First-principles data

compound  symmetry  system  theory  remark  result  experimental value
Zn4Te3S  P-43m, No. 215  -2.4% biaxial strain in the (001) plane, other dimensions held  PBEsol  -  electron band mass 0.24 m₀  -
Ca3Ag3PBi2  P-6  -  r2SCAN+D3(BJ)  doubtful  elastic stiffness constant C44 37.75 GPa; Poisson's ratio (Voigt–Reuss–Hill average) 0.272; v_L (polycrystal) 3.852 km s⁻¹; polycrystalline shear wave velocity 2.156 km s⁻¹; θ_D from elastic constants 249.4 K  -
ScInN2  R-3m, No. 166  -2.4% biaxial strain in the (0001) plane  PET-OMAD-S (machine-learned potential)  -  lowest zone-center optical phonon frequency (negative if imaginary) 144.4 cm⁻¹  -
RbMg2AsSe  I-4m2, No. 119  -  PBEsol  -  electron band mass 0.14 m₀  -
CuAlI4  -  two-dimensional crystal, +0.5% biaxial strain in its plane  HSE03  -  electron affinity (EA) 4.21 eV  -
NiAs-type AuSn  -  +1% uniaxial strain along [11-20]  r2SCAN  -  theoretical band gap E_g 0.00 eV  unstrained AuSn (B8_1, P63/mmc): band gap 0 eV (a metal, no gap)
HfMoN2  P-6m2  -  PBEsol  -  average DOS within approximately ±0.2 eV of the Fermi level 0.424 states/eV per atom; average electron speed at the Fermi level 5.002 10⁵ m/s  -
HfWO4  P4/mmm, No. 123  +1.5% uniaxial strain along [001]  revPBE  -  theoretical band gap E_g 0.00 eV  -
Ta6Mo  C2/m, No. 12  +2% uniaxial strain along [010]  PBEsol  -  unit-cell edge length a 10.23 Å; b 3.307 Å; lattice constant c 7.266 Å; crystal density 16.13 g/cm³; mean nearest-neighbour (NN) spacing 2.778 Å; min. Mo–1NN distance 2.756 Å  -
In2GaAlN4  R3m  -  LDA  -  E_f -0.77 eV atom⁻¹  -
CdSn5Se6  Cmm2, No. 35  -  rVV10  -  crystal density 5.653 g/cm³; mean nearest-neighbour (NN) spacing 2.899 Å; unit-cell edge length a 7.587 Å; b 22.31 Å; lattice constant c 4.096 Å; mean distance d_avg of the 4 nearest atoms from the Se site 2.981 Å  -
MgIr2O4  Fd-3m, No. 227  +3% biaxial strain in the (001) plane  mBJ  -  direction-averaged hole mass m_h (harmonic mean) 4.481 m₀  -
Ga5AlP2As4  R3, No. 146  at 2 GPa  PBEsol  -  volume change -2.493 %  -
TaHf2S4Se2  P-3m1, No. 164  -  PBE+D3(BJ)  -  average DOS within approximately ±0.2 eV of the Fermi level 0.279 states/eV per atom  -
Ga3P2As  Imm2, No. 44  -  PBE  -  V/N 22.0 A^3/atom  -
Hf3ZrSe8  P-4m2, No. 115  -  SevenNet-0 (machine-learned potential)  -  E_f -1.15 eV atom⁻¹  -